With r²SCAN+U, we obtain for CsInNpBr6 (P312) a computed band gap of 1.17 eV.
With r2SCAN, we obtain for Cr5Rh6Si (Immm) a computed band gap of 0.00 eV.
Calculations on C8H7CoN3O2S2 (P-1) with HSE06 yield a computed band gap of 3.56 eV.
Calculations on Rb2Ce2MgSe6 (C2/m) with HSE06 yield a computed band gap of 2.04 eV.
With r2SCAN, we obtain for BaSr2MoN4 (Pmn21) a computed band gap of 2.53 eV.
With HSE06, we obtain for Ag2Cr3NbS8 (P222_1) a computed band gap of 0.68 eV.
With HSE06, we obtain for CsLuZnS3 (Cmcm) a computed band gap of 3.67 eV.
With HSE06, we obtain for InGaSe3 (P6_1) a computed band gap of 2.33 eV.
With HSE06, we obtain for C13H11ClN2O2 (P-1) a computed band gap of 2.50 eV.
With HSE06, we obtain for K2NaV3F12 (R-3) a computed band gap of 3.23 eV.
With HSE06, we obtain for Rb2K3AuP2 (P6_3/mmc) a computed band gap of 1.01 eV.
Calculations on LiNd2FeO6 (R-3) with HSE06 (remark: 4f levels left out) yield a computed band gap of 2.66 eV.